Formula  Case  Functional  Remark  ⁷¹Ga quadrupolar coupling constant C_Q [MHz]  Electric field gradient asymmetry parameter
amorphous InGaZnO4 of low density (5.53 g/cm³)  Ga atom (bonded to 5 O; 3.28 Å from the defect) at an O vacancy holding one H (charge +1; as H on metal; the missing O was bonded to 3 In and 1 Ga; nearest metals Ga at 1.9 Å, In at 2.5 Å, In at 2.5 Å, In at 2.6 Å and Ga at 3.3 Å)  DFT-r2SCAN  such values missed their lab check; a learned potential made the glass  11.8  0.63